First-principles data

When the complex formed by a vacant oxygen site and hydrogen in an interstitial position in HfO₂ in Pca2₁, #29 (defect charge -1, O site with CN = 4, C1 point symmetry) is calculated with HSE06 at r²SCAN's lattice, the average H–Hf bond length over 2 bonds to the defect H is 1.949 Å.